Computed values

DFT-r2SCAN run on Ti3NbN4 (titanium niobium nitride) (Pm-3m), Bi atom occupying a Nb lattice site, 1 in every 4 substituted finished: density of states within about 0.4 eV of the Fermi level = 0.406 states/eV per atom
DFT-r2SCAN run on L12 Fe3Ga, Pb atom occupying a Fe lattice site, 1 in every 24 substituted finished: density of states within about 0.4 eV of the Fermi level = 0.494 states/eV per atom, spin polarisation near the Fermi level = -27.90 %, net spin moment of the cell = 57.52 μB, largest spin moment on one atom = 2.701 μB
DFT-r2SCAN run on Sc2ZrCo3 intermetallic (P4/mmm), Hf atom occupying a Sc lattice site, 1 in every 8 substituted finished: density of states within about 0.4 eV of the Fermi level = 0.408 states/eV per atom, spin polarisation near the Fermi level = 41.38 %, net spin moment of the cell = 6.34 μB, largest spin moment on one atom = 1.288 μB
HLE17 run on LaPd6Bi (P4/mmm), neutral La vacancy, 32-atom cell finished: density of states within about 0.4 eV of the Fermi level = 0.376 states/eV per atom
DFT-HSE06 run on Zr3S (P1), neutral Ar interstitial, 32-atom cell finished: density of states within about 0.4 eV of the Fermi level = 0.565 states/eV per atom
BEEF-vdW run on Ca2RhAu3Ga4 (P-4m2) finished: density of states within about 0.4 eV of the Fermi level = 0.430 states/eV per atom
DFT-PBEsol run on Ti4AlC3 (titanium aluminum carbide) (P6_3/mmc), B atom occupying a C lattice site (site 1 of 2), B doping level: 5.56% finished: density of states within about 0.4 eV of the Fermi level = 0.306 states/eV per atom
r²SCAN+SOC run on Mg6Pd2Zn intermetallic (P-3m1), Cd atom occupying a Mg lattice site (next to 3 Mg, 3 Pd and 1 Zn), 1 in every 24 substituted finished: density of states within about 0.4 eV of the Fermi level = 0.282 states/eV per atom
r²SCAN+SOC run on omega-phase titanium, substitutional Si atom (11-fold site), 1 in every 36 substituted finished: density of states within about 0.4 eV of the Fermi level = 1.028 states/eV per atom
optB88-vdW run on alpha-diplatinum silicide finished: density of states within about 0.4 eV of the Fermi level = 0.284 states/eV per atom
rev-vdW-DF2 run on La5Pb3Se (lanthanum lead selenide) (P6_3/mcm), neutral C in an interstitial position, periodic cell with 36 atoms finished: density of states within about 0.4 eV of the Fermi level = 0.654 states/eV per atom
DFT-r2SCAN run on SrAuP (strontium gold phosphide) (Immm), S atom occupying a P lattice site, 1 in every 8 substituted finished: density of states within about 0.4 eV of the Fermi level = 0.124 states/eV per atom
DFT-HSE06 run on RuRh4Pt7 (P-3m1), Cu substituting for Pt (site 1 of 4), 14.3% Cu finished: density of states within about 0.4 eV of the Fermi level = 1.038 states/eV per atom
DFT-HSE06 run on Sc3FeC3 (scandium iron carbide) (Cmcm) finished: density of states within about 0.4 eV of the Fermi level = 0.341 states/eV per atom, spin polarisation near the Fermi level = 1.73 %, largest spin moment on one atom = 1.887 μB
DFT-PBEsol run on HfTi3VN5 (hafnium titanium vanadium nitride) (Cm), neutral missing Ti atom (site 2 of 3), periodic cell with 30 atoms finished: density of states within about 0.4 eV of the Fermi level = 0.390 states/eV per atom, spin polarisation near the Fermi level = 6.20 %, net spin moment of the cell = 1.035 μB, largest spin moment on one atom = 0.307 μB
DFT-HSE06 run on Y2Zn5Si (yttrium zinc silicide) (P2_1/m), neutral missing Zn atom (5-fold site), periodic cell with 32 atoms finished: density of states within about 0.4 eV of the Fermi level = 0.317 states/eV per atom